{"formula": "monoclinic FeMnY2O6", "sg": "P21/c, no. 14", "case": "temperature: 300", "xc": "r²SCAN", "remark": "without scattering by spins", "r2SCAN-BTE phonon thermal conductivity at room temperature, maximised over all directions [W/m·K]": 5.72, "isotropic average of the lattice thermal conductivity tensor at room temperature without isotopic disorder (phonon Boltzmann equation, r2SCAN meta-GGA) [W/m·K]": 5.44, "κL along a at room temperature (BTE, r2SCAN) [W/m·K]": 5.72, "r2SCAN lattice thermal conductivity κL in the b direction at room temperature from the phonon Boltzmann equation [W/m·K]": 5.64, "κL along c at room temperature (r2SCAN-BTE) [W/m·K]": 4.94}
{"formula": "Heusler FeCo2Ge", "sg": "Fm-3m, no. 225", "xc": "r2SCAN+DMFT at 600 K with a fixed double counting, paramagnetic, with an assumed rate for phonons", "ρ_DMFT(600 K) [micro-ohm cm]": 162, "DFT+DMFT thermopower S(600 K) [μV K⁻¹]": -41}
{"formula": "tetragonal ZrBaN2", "sg": "P4/nmm, no. 129", "xc": "PBEsol, with the gap widened to HSE06's", "electronic dielectric constant with a scissor shift to the HSE06 band gap": 6.6, "static dielectric constant with the band gap corrected to the HSE06 value": 34.1}
{"formula": "triclinic Hf15BaO31", "sg": "P1, no. 1", "xc": "PBE0", "calculated band gap Eg [eV]": 5.65}